InGaZnO4 (amorphous, quench rate = 270 K/ps), O atom (bonded to 1 In, 2 Ga and 1 Zn; 3.82 Å from the defect) at interstitial H (charge -1; as H on metal; nearest metals Zn at 1.7 Å, In at 1.8 Å, Ga at 2.5 Å, Zn at 3.3 Å and Zn at 3.3 Å) | r2SCAN (remark: not checked against measurements; a learned potential made the glass; usually not the lowest form at this charge; without the cell's charged background, about 0.2 eV higher per unit of positive charge; with the core hole its sign may differ) | initial-state ΔBE(O 1s) vs. the O mean in the defect-free film: 0.51 eV | initial-state contribution to the O 1s binding energy shift, referenced to the same atom with no defect present: 0.22 eV